Computed values

Compound; Symmetry; System; Theory; Remark; Result
4H-SiC; P63mc; Nb on Si's site, 4H polytype, quasi-cubic (k) Si site, charge +1, no free-carrier scattering, 1e20 defects/cm³; PBEsol (partly with r2SCAN force constants) + T-matrix and Boltzmann transport; "the same calculation in r2SCAN missed its lab check on dopants that give free carriers; from a small supercell, whose images affect the defect strongly"; "average inverse relaxation time for phonon-defect scattering at 2 THz (mass term only) 0.54 ns⁻¹; average inverse relaxation time for phonon-defect scattering at 3 THz (mass term only) 3.8 ns⁻¹; average inverse relaxation time for phonon-defect scattering at 4 THz (mass term only) 21 ns⁻¹; average inverse relaxation time for phonon-defect scattering at 6 THz (mass term only) 290 ns⁻¹; average inverse relaxation time for phonon-defect scattering at 8 THz (mass term only) 77 ns⁻¹; average inverse relaxation time for phonon-defect scattering at 12 THz (mass term only) 58 ns⁻¹"
monoclinic gallium oxide; -; Na(Ga), octahedrally coordinated Ga site, q = -2, defect density 1e20 cm⁻³, without phonon-carrier scattering; PBEsol (partly with r2SCAN force constants) + T-matrix and Boltzmann transport; the same calculation in r2SCAN missed its lab check on dopants that give free carriers; "average inverse relaxation time for phonon-defect scattering at 1.5 THz (mass term only) 0.20 ns⁻¹; average inverse relaxation time for phonon-defect scattering at 2 THz (mass term only) 0.70 ns⁻¹; average inverse relaxation time for phonon-defect scattering at 3 THz (mass term only) 2.4 ns⁻¹; average inverse relaxation time for phonon-defect scattering at 4 THz (mass term only) 14 ns⁻¹; average inverse relaxation time for phonon-defect scattering at 6 THz (mass term only) 43 ns⁻¹"